Computed values

Within MACE-MPA-0 (machine-learned potential), CaPbSn2Te3S (C2/m) (remark: doubtful: the cell and its end members may not have kept one structure) is found to have an enthalpy of mixing ΔH_mix from the Imma end members CaPbSn2Te4 and CaPbSn2S4 of 50.97 meV atom⁻¹.